Computed values

PBEsol+DMFT predicts that Mo2FeB2 (space group P4/mbm) (+2.4% biaxial strain in the (110) plane, other dimensions held) has a calculated Eg of 0.00 eV.